1. reaction Ir(hfac)(CO)2* → Ir(CO)2* + hfac* on Ir(111) precovered with 11.2 Al per nm², 1.61 nm² cell, hfac: hexafluoroacetylacetonate: optB88-vdW//rev-vdW-DF2 (remark: the same calculation in rev-vdW-DF2 missed its lab check on clean surfaces' barriers; the surface itself rearranges; the search may have missed a lower arrangement of the layer; the saddle is mainly another motion than the bond's breaking; it binds differently on the clean surface; the clean surface's value is doubtful; further bonds break past the saddle) change in transition-state energy from the clean surface, with both energies relative to the gas -3.83 eV
2. the reaction Ru(acac)2(CO)2* → Ru(acac)(CO)2* + acac* on Ru(0001) precovered with 5.0 H per nm², 1.59 nm² cell, acac: acetylacetonate: RPBE//rev-vdW-DF2 (remark: the search may have missed a lower arrangement of the layer; DFT didn't follow the whole path; the clean surface's value is doubtful) change in transition-state energy from the clean surface, with both energies relative to the gas 0.21 eV
3. chd* → cyclo[CH₂CHCHCHCHCH]* + H* on Rh(111) with 6.0 Cl nm⁻² preadsorbed, 1.01 nm² cell, chd: 1,3-cyclohexadiene: optB88-vdW//rev-vdW-DF2 (remark: the same calculation in rev-vdW-DF2 missed its lab check on clean surfaces' barriers; the layer rearranges into a higher form than its reference, and a lower one may exist; the clean surface's value is doubtful) change in transition-state energy from the clean surface, with both energies relative to the gas 1.11 eV